{"formula": "chalcopyrite LiInS2", "sg": "I-42d", "case": "(110) surface", "xc": "r²SCAN", "remark": "on (110), next to In and S", "r2SCAN H2* dissociation barrier [eV]": 0.92, "kinetic barrier to dissociative adsorption of H2 gas with the r2SCAN meta-GGA [eV]": 0.82, "dissociative chemisorption energy of H2 with fragments on neighbouring sites at the r²SCAN level [eV]": -0.32, "r2SCAN TS energy for H2 dissociation relative to the gas-phase molecule and clean surface [eV]": 0.82}
{"formula": "Tc5Si3", "sg": "I4/mcm", "xc": "GGA-PBEsol", "ρ [g/cm^3]": 9.05, "DOS at the Fermi level [per eV per atom]": 0.87, "lab value": "Tc5Si3 (phase not stated): density 8.968 g/cm³ (X-ray)"}
{"formula": "Hf2MoHg", "sg": "P4/mmm", "xc": "r²SCAN", "shear modulus of elasticity [GPa]": 51, "modulus of elasticity [GPa]": 137}
{"formula": "LuTi15O32", "sg": "P-4m2", "xc": "r²SCANh", "calculated VBM–CBM gap [eV]": 0.3}